formula & functional & remark & result \\
\hline
amorphous Hf87Y13 oxide & r²SCAN+rVV10 & a learned potential made the glass & density 9.056 g/cm³; Young's modulus 158 GPa; mean coordination of the cations 6.53; mean bond length 2.136 Å; formation energy -3.76 eV/atom \\
amorphous Y₁₅.₄Zr₁₅.₄Hf₅O₆₄.₁ & r²SCAN+rVV10 & a learned potential made the glass & density 5.977 g/cm³; Young's modulus 134 GPa; mean coordination of the cations 6.47; mean bond length 2.207 Å; formation energy -3.77 eV/atom \\
amorphous Hf₁₄.₅Al₁₂.₂Y₁₀.₄O₆₂.₉ & r²SCAN+rVV10 & a learned potential made the glass & density 6.532 g/cm³; Young's modulus 128 GPa; mean coordination of the cations 5.84; mean bond length 2.096 Å; formation energy -3.63 eV/atom \\
amorphous arsenic-tellurium (13 at.% As and 87 at.% Te) & r²SCAN+rVV10 & a learned potential made the glass & density 5.670 g/cm³; Young's modulus 19.1 GPa; mean coordination 2.40; mean bond length 2.798 Å; formation energy 0.127 eV/atom \\
amorphous Si₂₅.₉Y₈.₄Ca₅.₆O₄₀.₉N₁₉.₃ & r²SCAN+rVV10 & a learned potential made the glass & density 3.335 g/cm³; Young's modulus 103 GPa; mean coordination of the cations 4.78; mean bond length 2.004 Å; formation energy -2.59 eV/atom \\
amorphous Zr₂₀.₉Mg₁₈.₆O₆₀.₅ & r²SCAN+rVV10 & a learned potential made the glass & density 4.607 g/cm³; Young's modulus 137 GPa; mean coordination of the cations 5.66; mean bond length 2.086 Å; formation energy -3.37 eV/atom \\
amorphous Si₃₇.₃Zr₂O₂₄.₉N₃₅.₈ & r²SCAN+rVV10 & a learned potential made the glass & density 2.927 g/cm³; Young's modulus 168 GPa; mean coordination of the cations 4.08; mean bond length 1.733 Å; formation energy -1.77 eV/atom \\
amorphous gallium-germanium-selenium-sulfur (14 at.% Ga, 25 at.% Ge, 11.6 at.% Se and 49.4 at.% S) & a learned potential & - & density 3.445 g/cm³; number density 39.21 atoms/nm³; mean coordination 2.867 \\
amorphous Zr₂₇.₈Si₆.₉O₅₆.₈N₈.₅ & r²SCAN+rVV10 & a learned potential made the glass & density 4.960 g/cm³; Young's modulus 124 GPa; mean coordination of the cations 5.82; mean bond length 2.075 Å; formation energy -3.21 eV/atom \\
amorphous germanium-silicon-sulfur (21 at.% Ge, 18 at.% Si and 61 at.% S) & r²SCAN+rVV10 & a learned potential made the glass & density 2.540 g/cm³; Young's modulus 19.4 GPa; mean coordination 2.74; mean bond length 2.234 Å; formation energy -0.450 eV/atom \\
iron-hafnium-boron glass (71 at.% Fe, 8 at.% Hf and 21 at.% B) & r2SCAN meta-GGA & a learned potential made the glass & density 8.370 g/cm³; mean coordination 12.1; mean bond length 2.510 Å; formation energy -0.0292 eV/atom \\
amorphous Al49La36Y15 oxide & r²SCAN+rVV10 & a learned potential made the glass & density 4.718 g/cm³; Young's modulus 94.2 GPa; mean coordination of the cations 5.45; mean bond length 2.193 Å; formation energy -3.51 eV/atom \\